Computed values

r2SCAN predicts that VLiF6 (C2/m, #12) has a lattice constant a of 8.961 Å, a lattice constant b of 5.349 Å, a lattice constant c of 5.158 Å, a density of 2.821 g/cm³, a mean distance to the nearest neighbour of 1.807 Å and a β of the conventional cell of 125.1 °.
r2SCAN gives Ag2Zr8InMg (I4/mmm, #139) (remark: without LO-TO splitting) a highest zone-center phonon of 258 cm-1.